First-principles data

With LAK, we obtain for Zn2Mo3O8 (P63mc) a lattice constant a of 5.823 angstrom and a c lattice constant of 10.002 angstrom. In experiments on it, a = 5.775, c = 9.915 Å (hexagonal).